{"compound": "(001)-oriented ordered ZrGe0.75Si0.25 surface", "space_group": "Pmm2", "method": "RPBE", "RPBE-calculated nitrogen adsorption energy ΔE_N* [eV]": 0.27}
{"compound": "(101)-oriented ScCoSi surface", "space_group": "Pnma", "method": "RPBE", "RPBE-calculated nitrogen adsorption energy ΔE_N* [eV]": -0.85}
{"compound": "(100)-oriented YNi4In surface", "space_group": "F-43m", "method": "RPBE", "RPBE-calculated nitrogen adsorption energy ΔE_N* [eV]": -0.11}
{"compound": "(101)-oriented LaNi2Zn3 surface", "space_group": "Pnma", "method": "RPBE", "RPBE-calculated nitrogen adsorption energy ΔE_N* [eV]": -0.22}